Calculated properties

Calculations on the reaction O-[C3H9Si]* + Al(iBu)3 → O-Al(iBu)2* + [C3H9Si]iBu (Al(iBu)3 = triisobutylaluminium) at a full inhibitor layer of (dimethylamino)trimethylsilane (bound by SiMe3(NMe2) + H* → SiC3H9* + C2H7N; 2.8 per nm²) on amorphous SiO2 with 4.1 OH per nm² (1.45 nm² cell) with r2SCAN+rVV10 (remark: not checked against measurements; from a constrained structure, not a true saddle; one patch of a glass that a learned potential made; the slab has a lower form) yield a transition-state energy (relative to the separated reactants) of 1.56 eV and an activation barrier (from the adsorbed state) of 2.27 eV. With HSE06-D3(BJ)//r2SCAN+rVV10, we obtain for the reaction Si-H* + Hf(NEtMe)4 → Si-NEtMe* + HfH(NEtMe)3 (Hf(NEtMe)4 = tetrakis(ethylmethylamido)hafnium) on Si(110) at 1 ML H coverage (one H on every top-layer Si) (simulation cell cross-section 1.25 nm²) (remark: r2SCAN+rVV10 missed its lab check on barriers; from a constrained structure, not a true saddle) a transition-state energy (relative to the separated reactants) of 0.49 eV.